First-principles data

1. amorphous InGaZnO4 (cooled at 3 K/ps), Ga atom (bonded to 4 O; to 5 O without the defect; 3.14 Å from the defect) at an O vacancy (charge 0; the missing O was bonded to 1 In, 1 Ga and 2 Zn; nearest metals Zn at 1.4 Å, Zn at 1.7 Å, In at 2.3 Å, Ga at 2.7 Å and Ga at 3.1 Å): DFT-r2SCAN (remark: such values missed their lab check; a learned potential made the glass; includes a lasting rearrangement of the glass) C_Q (e²qQ/h) of ⁷¹Ga 16.4 MHz, asymmetry parameter of the nuclear quadrupole interaction 0.67
2. one O adatom on unsupported puckered single-layer GeS: r2SCAN+rVV10 + SOC (remark: the same atoms are lower as another defect; one charge is never the lowest in HSE06 (negative U); such values missed their lab check) charge-state transition level (+/0) referenced to the VBM -0.70 eV, charge-state transition level (+/0) under the CBM 2.66 eV, defect level ε(+1/0) with respect to the vacuum level -6.04 eV, charge-state transition level (0/-) referenced to the VBM 1.97 eV, charge-state transition level (0/-) under the CBM -0.02 eV, defect level ε(0/-1) with respect to the vacuum level -3.36 eV